Calculated properties

r²SCAN+rVV10 run on CdIn2Se3S [R-3m] finished: computed band gap = 0.92 eV
r2SCAN run on Y2Ti2Ge2N [I4/mmm] finished: formation energy per atom = -1.24 eV atom⁻¹
r²SCAN+rVV10 run on (100) MgGa2Te4 surface [I-4] finished: specific surface energy = 0.54 J/m2
r²SCAN+rVV10 run on Yb5Te4S [R-3m] finished: mass per unit volume = 8.29 g/cc, E_compound − E_competing phases = 37 meV atom⁻¹, atomization energy per atom = 4.37 eV atom⁻¹
r2SCAN run on CsSr3Ni8Ge2As6 [P4/mmm] finished: modulus of elasticity in shear = 29 GPa, Young's modulus = 74 GPa
HSEsol run on Li3NbSe4 [Pna21] finished: magnetization M = 0.00 μB per atom
r2SCAN run on AuHf15O32 [P1] finished: computed band gap = 0.58 eV
r2SCAN run on Ni2Al2Si [P-3m1] finished: mass per unit volume = 5.13 g/cc, E_compound − E_competing phases = 15 meV atom⁻¹, atomization energy per atom = 4.82 eV atom⁻¹, electronic DOS g(EF) = 0.24 per eV per atom
r2SCAN run on WNiP [P-62m] finished: formation energy per atom = -0.34 eV atom⁻¹
r2SCAN run on NiAg4O [I4/mmm], (001) surface finished: specific surface energy = 0.60 J/m2
r²SCAN+rVV10 run on (102) Ac2O2Te surface [I4/mmm] finished: specific surface energy = 0.91 J/m2
r2SCAN run on Sr2ThSi4O12 [P4/nbm], neutral Sr vacancy finished: total magnetic moment change ΔM upon vacancy formation = 0.00 μB
r2SCAN run on Ta2WAu [Cmme] finished: mass per unit volume = 17.88 g/cc, E_compound − E_competing phases = 107 meV atom⁻¹, atomization energy per atom = 6.87 eV atom⁻¹, electronic DOS g(EF) = 0.66 per eV per atom
r2SCAN run on MgBe3TeSe3 [Pmn21] finished: mass per unit volume = 4.18 g/cc, E_compound − E_competing phases = 54 meV atom⁻¹, atomization energy per atom = 3.79 eV atom⁻¹
r²SCAN+rVV10 run on Ti16N17 [P-1] finished: formation energy per atom = -1.99 eV atom⁻¹
r2SCAN run on higher manganese silicide Mn4Si7 finished: mass per unit volume = 5.39 g/cc, E_compound − E_competing phases = 18 meV atom⁻¹, atomization energy per atom = 4.39 eV atom⁻¹; vs experiment: density 5.186 g/cm³ (tetragonal Mn4Si7 type)
r2SCAN run on SrTe2O7 [P2/c] finished: mass per unit volume = 5.50 g/cc, E_compound − E_competing phases = 48 meV atom⁻¹, atomization energy per atom = 4.12 eV atom⁻¹
derived from HSE06, and from the study of a defect (r²SCAN+rVV10, against HSE06's band edges, with one trapped carrier's self-interaction removed) run on ordered Sn0.25Ge0.75Se2O6 [P-1], As_Se finished: depth of the dopant acceptor level from the nearest band edge = 2.78 eV
r2SCAN run on Ca3LaFe8As8 [P4/mmm] finished: max. atomic moment = 2.78 μB, volume magnetization μ0M = 0.00 T, magnitude of the spin polarisation P at the Fermi energy = 0.00 %, energy advantage of parallel spin alignment over the best alternative arrangement = -111 meV per magnetic atom
a learned potential, on slabs that it relaxed and DFT didn't run on Mg2Hf [P-3m1], face: (0 0 1) finished: area-weighted surface energy of the Wulff shape (MLIP-relaxed slabs, no DFT relaxation) = 1.09 J/m2, area fraction of the dominant facet family in the Wulff shape (MLIP-relaxed slabs, no DFT relaxation) = 35 %, flatness of the equilibrium crystal shape from slabs relaxed with a machine-learning potential rather than DFT = 1.12, equilibrium crystal shape (ECS) elongation from MLFF-relaxed slabs without DFT relaxation = 1, sphericity of the equilibrium crystal shape from slabs relaxed with a machine-learning potential rather than DFT = 0.94, Wulff area fraction of {001} from slabs relaxed with a machine-learned potential and not with DFT = 21 %
PBEsol run on TiTaAuN [P-3m1] finished: magnetization M = 0.00 μB per atom
GW (G₀W₀@r²SCAN) run on BeSc2Te4 [Pnma], start: r²SCAN finished: computed band gap = 1.63 eV
r2SCAN run on NaLiSiB3 [P63mc] finished: modulus of elasticity in shear = 29 GPa, Young's modulus = 72 GPa
r2SCAN run on (100) AcNi2As2 surface [Imm2], nonmagnetic calculation finished: work function = 2.13 eV